Calculated properties

Na$_2$LaScTe$_4$ in P2/m | PBEsol (remark: doubtful) | ε(0): 19
tetragonal MgF$_2$ | PBEsol | ε(0): 5; vs observed: static permittivity 5.5
YNaSSe in Cmmm | r2SCAN | ε(0): 24
ReO3-type CaZrF$_6$, +0.8% biaxial strain in the (001) plane | PBEsol | ε(0): 6
AlAsS$_3$Se in P1 | PBEsol | ε(0): 10
CsLuSTe in R3m, on the lattice of CsLaSTe | PBEsol | ε(0): 20
KAg$_3$ZrSe$_4$ in P$\bar{4}$3m | PBEsol | ε(0): 7
Mg$_3$CdO$_2$S$_2$ in C2, on the lattice of Mg3ZnO2S2 | r2SCAN | ε(0): 7